DFT results

r2SCAN gives Al₃ScLa₂ in R3̄m a small-sphere absorption in water over the 400–700 nm range of 15 μm²/μm³ and a small-sphere absorption in water over the 700–1350 nm range of 4.0 μm²/μm³. r2SCAN predicts that CaAgZnIn in F-43m has a formation enthalpy of -0.30 eV atom⁻¹. r2SCAN predicts that Ga₁₂CuY₂ in P4/nbm has a density of states at the Fermi level of 0.19 per eV per atom. r2SCAN predicts that Bi₃Pd₁₂Mg in P4/mmm has a N(EF) with SOC of 0.29 per eV per atom.